Calculated properties

r2SCAN run on a-InGaZnO4, O atom (neighbours Zn at 1.96 Å (which has 4 O), Ga at 2.03 Å (5 O), In at 2.13 Å (5 O), In at 2.29 Å (6 O); 2.71 Å from the defect) at an O vacancy (charge +2; the missing O was bonded to 1 In, 1 Ga and 2 Zn; nearest metals Zn at 2.2 Å, Zn at 2.4 Å, In at 2.4 Å, Ga at 3.0 Å and In at 3.6 Å) (remark: not checked against measurements; a learned potential made the glass; includes a lasting rearrangement of the glass; without the cell's charged background, about 0.2 eV higher per unit of positive charge; with the core hole its sign may differ) finished: initial-state O 1s core-level shift (CLS) from the mean O binding energy in the defect-free film = 0.23 eV, initial-state contribution to the O 1s binding energy shift, referenced to the same atom with no defect present = 0.64 eV